Computed values

When orthorhombic KTiCl<sub>3</sub> (Pnma) is calculated with HSE06, the mean altermagnetic splitting in HSE06 is 0.001 eV.
We ran HSE06 on rhombohedral Sm<sub>4</sub>Fe<sub>3</sub>GeO<sub>12</sub> (R-3) (remark: 4f levels left out) and found that its calculated band gap is 0.00 eV.
When trigonal LiCdFeF<sub>6</sub> (P-31c) is calculated with r2SCAN+U, the net moment is 0.00 μB per atom.
When orthorhombic C<sub>3</sub>H<sub>3</sub>S<sub>2</sub>Br (Fmm2) is calculated with r2SCAN+D4, the net moment is 0.00 μB per atom.
When triclinic LiGdW<sub>2</sub>O<sub>8</sub> (lithium gadolinium tungstate) (P-1) is calculated with r2SCAN+U, the energy of formation is -2.66 eV per atom.
When orthorhombic Th<sub>2</sub>C (Pmmn) is calculated with r2SCAN, the density is 10.96 g/cm³, the cohesive energy is 6.77 eV/atom and the states at Fermi level is 0.775 per eV per atom.
When trigonal MgAl<sub>2</sub>O(BO<sub>3</sub>)<sub>2</sub> (P-31c) is calculated with HSE06, the calculated least direct gap is 6.79 eV, the density is 2.52 g/cm³ and the energy above competing phases is 21 meV/atom.
We ran HSE06 on Ca4MnO5 (Immm) and found that its narrowing of the HSE06 gap on aligning the spins is 0.90 eV and its HSE06 gap with parallel spins is 3.49 eV.
We ran r2SCAN+U on triclinic Na<sub>3</sub>Ni<sub>4</sub>O<sub>8</sub> (P1) and found that its energy of formation is -1.26 eV per atom.
When orthorhombic Ag<sub>2</sub>BaSiTe<sub>4</sub> (I222) is calculated with r2SCAN, the net moment is 0.00 μB per atom.
When Ca2LaGe2Si2 (P-4m2) is calculated with r2SCAN, the net moment is 0.04 μB per atom.
When Ba2CoSbO6 (C2/c) is calculated with r2SCAN+U, the volume is 13.3 Å³ per atom.
When Mn$_3$YB$_2$ (P6/mmm) is calculated with r2SCAN, the energy of formation is -0.32 eV per atom.
We ran r2SCAN fit to orders, Monte Carlo on Tl3OsO5 (Pmma) (transition: Néel) and found that its Néel temperature by the fit to orders is 47 K.
We ran r2SCAN on monoclinic KReCl<sub>6</sub> (C2/c) and found that its volume is 26.1 Å³ per atom.
When rhombohedral Pb<sub>6</sub>Cr<sub>2</sub>O<sub>9</sub> (R32) is calculated with r2SCAN, the energy of formation is -1.24 eV per atom.
We ran HSE06 on Cd3AsSe4I (P63mc) and found that its calculated band gap is 2.58 eV.
When cubic Fe<sub>7</sub>Pt (Im-3m) is calculated with r2SCAN, the net moment is 2.47 μB per atom.
When monoclinic NiFeVO<sub>5</sub> (C2/c) is calculated with PBE+U, the lead of the best altermagnetic order over the best other is 20.0 meV per magnetic atom, the mean altermagnetic splitting is 0.053 eV and the largest altermagnetic splitting is 0.29 eV.
We ran r2SCAN+rVV10 on Cs3Sb2Te3 (R3) and found that its energy of formation is -0.78 eV per atom.
When Ba5Ta4S15 (R-3m) is calculated with HSEsol, the energy of formation is -1.66 eV per atom.
When tetragonal RbAuF<sub>4</sub> (rubidium tetrafluoroaurate) (I4/mcm) is calculated with HSEsol, the energy of formation is -1.84 eV per atom.
We ran r2SCAN on orthorhombic LiPd (Cmmm) and found that its energy of formation is -0.39 eV per atom.
When rhombohedral Ta<sub>2</sub>H (ditantalum hydride) (R3) is calculated with r2SCAN, the energy of formation is -0.13 eV per atom. In the lab, Ta2H (phase not stated) shows a formation enthalpy of -32.6 kJ/mol, or -0.113 eV/atom (single crystal, 298 K).